Computed values

Within r²SCAN+D4, La<sub>3</sub>TeS<sub>2</sub>Br<sub>3</sub> (space group #11) (remark: the crystal is unstable) is found to have an energy required to release solid Br of 2.33 eV per Br atom.
rubidium thallium bromide (RbTl<sub>4</sub>Br<sub>5</sub>) (space group #71) was studied in rev-vdW-DF2, where its energy required to release solid Br equals 1.70 eV per Br atom.
CaY2Br6 (space group C2/m) was studied in rev-vdW-DF2 (remark: the crystal is unstable), where its energy required to release solid Br equals 1.81 eV per Br atom.
Within r²SCAN+rVV10, Cs<sub>2</sub>AgBiBr<sub>6</sub> double perovskite is found to have an energy required to release solid Br of 0.92 eV per Br atom and a relative mass loss Δm/m<sub>0</sub> for the first Br removal step of 7.5 %.
CsSnBr3 (space group P-1) (species: Br, start: crystal) was studied in DFT-r2SCAN, where its energy required to release solid Br equals 1.32 eV per Br atom and its relative mass loss Δm/m<sub>0</sub> for the first Br removal step equals 24.4 %.